Within PBE, WAs2O7 (P21/c) (+2.4% biaxial strain in the (010) plane, other dimensions held) (remark: doubtful) is found to have a harmonic average of the effective mass of holes over crystal directions of 2.422 mₑ.
Within MACE-MPA-0+D3(BJ) (machine-learned potential), the sodium cobalt oxide NaCoO2 (Pmmn, #59) (-1% [001] uniaxial strain) is found to have an average volume per atom of 10.3 Å³/atom.
the scandium aluminum nitride ScAl3N4 (Pm-3m, #221) (+3% [110] uniaxial strain) was studied in LDA, where its average volume per atom equals 9.1 Å³/atom.
LaNi2SnPb intermetallic (I4mm, #107) was studied in r2SCAN (remark: doubtful: it includes the strain energy of another functional's geometry), where its formation energy equals -0.41 eV atom⁻¹.
Within r2SCAN, Au4AgIn2Sn intermetallic (Pmm2, #25) (-2.25% [100] uniaxial strain) is found to have a maximum distance from Ag to its first-shell neighbors of 3.020 Å and an average transverse strain of 0.767 %.
Within PET-MAD-S 1.6 (machine-learned potential), the magnesium fluoride MgF2 (Imma, #74) (initially C2/m) is found to have a total energy with respect to the rutile-type structure of 162.1 meV/atom.
Within PBE+D3(BJ), ZrSnS2Se2 (P-3m1, #164) is found to have a formation energy of -1.02 eV atom⁻¹.
Within PBEsol, SnSi7C8 (P3m1) (remark: doubtful: it includes the strain energy of another functional's geometry) is found to have a formation energy of -0.03 eV atom⁻¹.